First-principles data

tetragonal Ti₂WAl [P4/mmm, No. 123] by DFT (PBEsol) -> average DOS within approximately ±0.2 eV of the Fermi level 0.598 states/eV per atom, average Fermi velocity 3.929 10⁵ m/s, Hill-averaged shear modulus GH 78.89 GPa, Hill-averaged Young's modulus 202.1 GPa, elastic stiffness constant C11 254.0 GPa, elastic stiffness constant C12 119.0 GPa